With binary-encounter-Bethe (BEB) theory on Hartree-Fock orbitals with an ωB97M-V threshold, we obtain for gaseous MoO2Cl(NEt2) (name: chloro(diethylamido)dioxomolybdenum) (remark: not checked against measurements; Hartree-Fock's electronic state may differ from DFT's) a total electron-impact ionization cross section at 10 eV of 0.0719 Å², a total electron-impact ionization cross section at 12 eV of 0.326 Å², a total electron-impact ionization cross section at 15 eV of 1.38 Å², a total electron-impact ionization cross section at 20 eV of 5.53 Å², a total electron-impact ionization cross section at 30 eV of 12.3 Å² and a total electron-impact ionization cross section at 50 eV of 18.6 Å².
Calculations on gaseous Si(SiH3)F (name: fluoro(silyl)silicon) with binary-encounter-Bethe (BEB) theory on Hartree-Fock orbitals with an ωB97M-V threshold (remark: not checked against measurements) yield a total electron-impact ionization cross section at 10 eV of 0.400 Å², a total electron-impact ionization cross section at 12 eV of 0.937 Å², a total electron-impact ionization cross section at 15 eV of 1.99 Å², a total electron-impact ionization cross section at 20 eV of 3.95 Å², a total electron-impact ionization cross section at 30 eV of 6.65 Å² and a total electron-impact ionization cross section at 50 eV of 8.42 Å².
Calculations on gaseous Hf(OEt)4 (name: tetraethoxohafnium) with binary-encounter-Bethe (BEB) theory on Hartree-Fock orbitals with an ωB97M-V threshold (remark: not checked against measurements; Hartree-Fock's electronic state may differ from DFT's) yield a total electron-impact ionization cross section at 10 eV of 0.114 Å², a total electron-impact ionization cross section at 12 eV of 0.650 Å², a total electron-impact ionization cross section at 15 eV of 2.87 Å², a total electron-impact ionization cross section at 20 eV of 9.07 Å², a total electron-impact ionization cross section at 30 eV of 19.1 Å² and a total electron-impact ionization cross section at 50 eV of 28.2 Å².
Calculations on gaseous CClBr2 (name: dibromochloromethyl radical) with binary-encounter-Bethe (BEB) theory on Hartree-Fock orbitals with an ωB97M-V threshold (remark: not checked against measurements) yield a total electron-impact ionization cross section at 10 eV of 0.194 Å², a total electron-impact ionization cross section at 12 eV of 0.490 Å², a total electron-impact ionization cross section at 15 eV of 2.11 Å², a total electron-impact ionization cross section at 20 eV of 5.06 Å², a total electron-impact ionization cross section at 30 eV of 8.94 Å² and a total electron-impact ionization cross section at 50 eV of 11.9 Å².
With binary-encounter-Bethe (BEB) theory on Hartree-Fock orbitals with an ωB97M-V threshold, we obtain for gaseous SbH2Ph (name: dihydrido(phenyl)antimony) (remark: not checked against measurements) a total electron-impact ionization cross section at 10 eV of 0.456 Å², a total electron-impact ionization cross section at 12 eV of 1.67 Å², a total electron-impact ionization cross section at 15 eV of 3.93 Å², a total electron-impact ionization cross section at 20 eV of 7.81 Å², a total electron-impact ionization cross section at 30 eV of 13.2 Å² and a total electron-impact ionization cross section at 50 eV of 17.3 Å².
Calculations on gaseous B(SH) (name: (sulfanyl)boron) with binary-encounter-Bethe (BEB) theory on Hartree-Fock orbitals with an ωB97M-V threshold (remark: not checked against measurements) yield a total electron-impact ionization cross section at 10 eV of 0.134 Å², a total electron-impact ionization cross section at 12 eV of 0.572 Å², a total electron-impact ionization cross section at 15 eV of 1.45 Å², a total electron-impact ionization cross section at 20 eV of 2.94 Å², a total electron-impact ionization cross section at 30 eV of 4.76 Å² and a total electron-impact ionization cross section at 50 eV of 5.97 Å².
With binary-encounter-Bethe (BEB) theory on Hartree-Fock orbitals with an ωB97M-V threshold, we obtain for gaseous Cu(OH) (name: hydroxocopper) (remark: not checked against measurements; Hartree-Fock's electronic state may differ from DFT's) a total electron-impact ionization cross section at 10 eV of 0.0490 Å², a total electron-impact ionization cross section at 12 eV of 0.288 Å², a total electron-impact ionization cross section at 15 eV of 0.776 Å², a total electron-impact ionization cross section at 20 eV of 1.76 Å², a total electron-impact ionization cross section at 30 eV of 3.15 Å² and a total electron-impact ionization cross section at 50 eV of 4.56 Å².
Calculations on gaseous Pt(O2CH)2 (name: bis(formato)platinum) with binary-encounter-Bethe (BEB) theory on Hartree-Fock orbitals with an ωB97M-V threshold (remark: not checked against measurements; Hartree-Fock's electronic state may differ from DFT's) yield a total electron-impact ionization cross section at 10 eV of 0.0392 Å², a total electron-impact ionization cross section at 12 eV of 0.271 Å², a total electron-impact ionization cross section at 15 eV of 1.15 Å², a total electron-impact ionization cross section at 20 eV of 3.46 Å², a total electron-impact ionization cross section at 30 eV of 7.74 Å² and a total electron-impact ionization cross section at 50 eV of 12.0 Å².
With binary-encounter-Bethe (BEB) theory on Hartree-Fock orbitals with an ωB97M-V threshold, we obtain for gaseous FeO (name: iron monoxide) (remark: not checked against measurements; its ionization threshold is unsure; Hartree-Fock's electronic state may differ from DFT's) a total electron-impact ionization cross section at 10 eV of 0.191 Å², a total electron-impact ionization cross section at 12 eV of 0.467 Å², a total electron-impact ionization cross section at 15 eV of 1.01 Å², a total electron-impact ionization cross section at 20 eV of 1.91 Å², a total electron-impact ionization cross section at 30 eV of 3.16 Å² and a total electron-impact ionization cross section at 50 eV of 4.23 Å².
With binary-encounter-Bethe (BEB) theory on Hartree-Fock orbitals with an ωB97M-V threshold, we obtain for gaseous VBr4 (name: vanadium tetrabromide) (remark: not checked against measurements; its ionization threshold is unsure; Hartree-Fock's electronic state may differ from DFT's) a total electron-impact ionization cross section at 10 eV of 0.162 Å², a total electron-impact ionization cross section at 12 eV of 0.717 Å², a total electron-impact ionization cross section at 15 eV of 3.19 Å², a total electron-impact ionization cross section at 20 eV of 7.97 Å², a total electron-impact ionization cross section at 30 eV of 13.5 Å² and a total electron-impact ionization cross section at 50 eV of 17.5 Å².
With binary-encounter-Bethe (BEB) theory on Hartree-Fock orbitals with an ωB97M-V threshold, we obtain for gaseous InMe2(dmae) (name: (2-dimethylaminoethoxo)dimethylindium) (remark: not checked against measurements) a total electron-impact ionization cross section at 10 eV of 0.328 Å², a total electron-impact ionization cross section at 12 eV of 1.05 Å², a total electron-impact ionization cross section at 15 eV of 2.75 Å², a total electron-impact ionization cross section at 20 eV of 7.49 Å², a total electron-impact ionization cross section at 30 eV of 14.9 Å² and a total electron-impact ionization cross section at 50 eV of 21.6 Å².
Calculations on gaseous Ni(OMe)2 (name: dimethoxonickel) with binary-encounter-Bethe (BEB) theory on Hartree-Fock orbitals with an ωB97M-V threshold (remark: not checked against measurements; its ionization threshold is unsure; Hartree-Fock's electronic state may differ from DFT's) yield a total electron-impact ionization cross section at 10 eV of 0.0253 Å², a total electron-impact ionization cross section at 12 eV of 0.237 Å², a total electron-impact ionization cross section at 15 eV of 1.10 Å², a total electron-impact ionization cross section at 20 eV of 3.10 Å², a total electron-impact ionization cross section at 30 eV of 6.55 Å² and a total electron-impact ionization cross section at 50 eV of 9.89 Å².
With binary-encounter-Bethe (BEB) theory on Hartree-Fock orbitals with an ωB97M-V threshold, we obtain for gaseous AlCl(OiPr) (name: chloro(isopropoxo)aluminium) (remark: not checked against measurements) a total electron-impact ionization cross section at 10 eV of 0.285 Å², a total electron-impact ionization cross section at 12 eV of 0.596 Å², a total electron-impact ionization cross section at 15 eV of 1.92 Å², a total electron-impact ionization cross section at 20 eV of 5.31 Å², a total electron-impact ionization cross section at 30 eV of 10.2 Å² and a total electron-impact ionization cross section at 50 eV of 14.2 Å².
Calculations on gaseous CFI2 (name: fluorodiiodomethyl radical) with binary-encounter-Bethe (BEB) theory on Hartree-Fock orbitals with an ωB97M-V threshold (remark: not checked against measurements) yield a total electron-impact ionization cross section at 10 eV of 0.223 Å², a total electron-impact ionization cross section at 12 eV of 1.16 Å², a total electron-impact ionization cross section at 15 eV of 3.24 Å², a total electron-impact ionization cross section at 20 eV of 6.08 Å², a total electron-impact ionization cross section at 30 eV of 9.60 Å² and a total electron-impact ionization cross section at 50 eV of 12.0 Å².
With binary-encounter-Bethe (BEB) theory on Hartree-Fock orbitals with an ωB97M-V threshold, we obtain for gaseous ZnEtBr (name: bromo(ethyl)zinc) (remark: not checked against measurements) a total electron-impact ionization cross section at 10 eV of 0.00145 Å², a total electron-impact ionization cross section at 12 eV of 0.581 Å², a total electron-impact ionization cross section at 15 eV of 2.16 Å², a total electron-impact ionization cross section at 20 eV of 5.01 Å², a total electron-impact ionization cross section at 30 eV of 8.74 Å² and a total electron-impact ionization cross section at 50 eV of 11.7 Å².
Calculations on gaseous RuCl(NH2) (name: amidochlororuthenium) with binary-encounter-Bethe (BEB) theory on Hartree-Fock orbitals with an ωB97M-V threshold (remark: not checked against measurements; its ionization threshold is unsure; Hartree-Fock's electronic state may differ from DFT's) yield a total electron-impact ionization cross section at 10 eV of 0.175 Å², a total electron-impact ionization cross section at 12 eV of 0.602 Å², a total electron-impact ionization cross section at 15 eV of 2.04 Å², a total electron-impact ionization cross section at 20 eV of 4.49 Å², a total electron-impact ionization cross section at 30 eV of 7.73 Å² and a total electron-impact ionization cross section at 50 eV of 10.3 Å².
With binary-encounter-Bethe (BEB) theory on Hartree-Fock orbitals with an ωB97M-V threshold, we obtain for gaseous PhEt (name: ethylbenzene) (remark: not checked against measurements) a total electron-impact ionization cross section at 10 eV of 0.397 Å², a total electron-impact ionization cross section at 12 eV of 1.15 Å², a total electron-impact ionization cross section at 15 eV of 2.67 Å², a total electron-impact ionization cross section at 20 eV of 6.34 Å², a total electron-impact ionization cross section at 30 eV of 12.0 Å² and a total electron-impact ionization cross section at 50 eV of 16.9 Å².
Calculations on gaseous dmae (name: 2-dimethylaminoethoxyl radical) with binary-encounter-Bethe (BEB) theory on Hartree-Fock orbitals with an ωB97M-V threshold (remark: not checked against measurements) yield a total electron-impact ionization cross section at 10 eV of 0.174 Å², a total electron-impact ionization cross section at 12 eV of 0.467 Å², a total electron-impact ionization cross section at 15 eV of 1.24 Å², a total electron-impact ionization cross section at 20 eV of 3.80 Å², a total electron-impact ionization cross section at 30 eV of 8.25 Å² and a total electron-impact ionization cross section at 50 eV of 12.4 Å².
Calculations on gaseous Te(NHMe)2 (name: bis(methylamido)tellurium) with binary-encounter-Bethe (BEB) theory on Hartree-Fock orbitals with an ωB97M-V threshold (remark: not checked against measurements) yield a total electron-impact ionization cross section at 10 eV of 0.683 Å², a total electron-impact ionization cross section at 12 eV of 1.66 Å², a total electron-impact ionization cross section at 15 eV of 3.37 Å², a total electron-impact ionization cross section at 20 eV of 6.57 Å², a total electron-impact ionization cross section at 30 eV of 11.1 Å² and a total electron-impact ionization cross section at 50 eV of 14.7 Å².
Calculations on gaseous B(vinyl) (name: vinylboron) with binary-encounter-Bethe (BEB) theory on Hartree-Fock orbitals with an ωB97M-V threshold (remark: not checked against measurements) yield a total electron-impact ionization cross section at 10 eV of 0.299 Å², a total electron-impact ionization cross section at 12 eV of 0.803 Å², a total electron-impact ionization cross section at 15 eV of 1.68 Å², a total electron-impact ionization cross section at 20 eV of 3.13 Å², a total electron-impact ionization cross section at 30 eV of 5.20 Å² and a total electron-impact ionization cross section at 50 eV of 6.78 Å².
With binary-encounter-Bethe (BEB) theory on Hartree-Fock orbitals with an ωB97M-V threshold, we obtain for gaseous NHtBu (name: tert-butylaminyl radical) (remark: not checked against measurements; its ionization threshold is unsure) a total electron-impact ionization cross section at 10 eV of 0.0136 Å², a total electron-impact ionization cross section at 12 eV of 0.146 Å², a total electron-impact ionization cross section at 15 eV of 0.891 Å², a total electron-impact ionization cross section at 20 eV of 3.50 Å², a total electron-impact ionization cross section at 30 eV of 7.67 Å² and a total electron-impact ionization cross section at 50 eV of 11.4 Å².
With binary-encounter-Bethe (BEB) theory on Hartree-Fock orbitals with an ωB97M-V threshold, we obtain for gaseous CrH2 (name: chromium dihydride) (remark: not checked against measurements; its ionization threshold is unsure; Hartree-Fock's electronic state may differ from DFT's) a total electron-impact ionization cross section at 10 eV of 0.270 Å², a total electron-impact ionization cross section at 12 eV of 0.865 Å², a total electron-impact ionization cross section at 15 eV of 1.83 Å², a total electron-impact ionization cross section at 20 eV of 3.14 Å², a total electron-impact ionization cross section at 30 eV of 4.51 Å² and a total electron-impact ionization cross section at 50 eV of 5.28 Å².
Calculations on gaseous SeH(iPr) (name: hydrido(isopropyl)selenium) with binary-encounter-Bethe (BEB) theory on Hartree-Fock orbitals with an ωB97M-V threshold (remark: not checked against measurements) yield a total electron-impact ionization cross section at 10 eV of 0.357 Å², a total electron-impact ionization cross section at 12 eV of 0.969 Å², a total electron-impact ionization cross section at 15 eV of 2.29 Å², a total electron-impact ionization cross section at 20 eV of 5.14 Å², a total electron-impact ionization cross section at 30 eV of 9.12 Å² and a total electron-impact ionization cross section at 50 eV of 12.2 Å².
With binary-encounter-Bethe (BEB) theory on Hartree-Fock orbitals with an ωB97M-V threshold, we obtain for gaseous SnMe3I (name: iodotrimethyltin) (remark: not checked against measurements) a total electron-impact ionization cross section at 10 eV of 0.558 Å², a total electron-impact ionization cross section at 12 eV of 1.90 Å², a total electron-impact ionization cross section at 15 eV of 4.30 Å², a total electron-impact ionization cross section at 20 eV of 8.77 Å², a total electron-impact ionization cross section at 30 eV of 14.3 Å² and a total electron-impact ionization cross section at 50 eV of 18.1 Å².